First-principles data

We ran BEEF-vdW on Zr3N [P6_322] and found that its volume is 18 Å³/atom.

When Cd3HgBe2Te6 [P3m1] is calculated with DFT-r2SCAN, the calculated smallest direct gap is 0.913 eV.